Q: What does r2SCAN+rVV10 give for a-SiCN:H (58 at.% Si, 30 at.% C, 6 at.% N and 6 at.% H, 2.078 g/cc) (remark: a learned potential made the glass)?
A: The Young's modulus is 111.470 GPa, the mean bond length is 2.016 Å, the formation energy is 0.186 eV/atom and the pressure is -4.961 GPa.

Q: What does r2SCAN+rVV10 give for a-SiN:H (43 at.% Si, 31 at.% N and 26 at.% H, 2.597 g/cc) (remark: a learned potential made the glass)?
A: The Young's modulus is 152.909 GPa, the mean bond length is 1.875 Å, the formation energy is -0.483 eV/atom and the pressure is 4.908 GPa.

Task: estimate the r2SCAN+rVV10 result for amorphous Si55H33C12 at 1.803 g/cm³ (remark: a learned potential made the glass).
Answer: Young's modulus 57.184 GPa, mean coordination 3.908, mean bond length 2.293 Å, formation energy 0.159 eV/atom and pressure -1.466 GPa

Q: What does r2SCAN+rVV10 give for a-C:H (88 at.% C and 12 at.% H, 2.746 g/cc) (remark: a learned potential made the glass)?
A: The Young's modulus is 505.182 GPa, the mean coordination is 3.522, the mean bond length is 1.502 Å, the formation energy is 0.492 eV/atom and the pressure is 10.393 GPa.

Q: What does r2SCAN+rVV10 give for a-SiC4.529N0.353 (2.705 g/cc) (remark: a learned potential made the glass)?
A: The Young's modulus is 315.739 GPa, the mean coordination is 3.455, the mean bond length is 1.630 Å, the formation energy is 0.417 eV/atom and the pressure is 3.069 GPa.

Q: What does r2SCAN+rVV10 give for a-SiC4.882 (2.499 g/cc) (remark: a learned potential made the glass)?
A: The Young's modulus is 268.193 GPa, the mean coordination is 3.364, the mean bond length is 1.631 Å, the formation energy is 0.567 eV/atom and the pressure is -0.936 GPa.

Q: What does r2SCAN+rVV10 give for amorphous C56H33B11 at 2.242 g/cm³ (remark: a learned potential made the glass)?
A: The Young's modulus is 265.321 GPa, the mean coordination is 3.639, the mean bond length is 1.525 Å, the formation energy is 0.247 eV/atom and the pressure is 13.101 GPa.

Q: What does r2SCAN+rVV10 give for a-SiC:H (6 at.% Si, 55 at.% C and 39 at.% H, 1.590 g/cc) (remark: a learned potential made the glass)?
A: The Young's modulus is 60.971 GPa, the mean coordination is 3.318, the mean bond length is 1.556 Å, the formation energy is 0.146 eV/atom and the pressure is 1.289 GPa.